DFT results

- single Bi adatom on the Zr(0001) surface: DFT (PBEsol) shortest distance to an Zr atom at the transition state of the lowest-barrier hop 2.95 Å, elevation above the unadsorbed surface's outermost atom at the activated state of the easiest hop 2.33 Å, absolute Hirshfeld spin moment of the adatom at the saddle point of the easiest hop 0.00 μ_B